According to r²SCAN, Rb₂KHgInTeS₃ [#14] has an incompressibility of 18 GPa.

According to r²SCAN, NaTlCaLu4O8 [P2/c] has an average volume per atom of 15.6 Å^3/atom.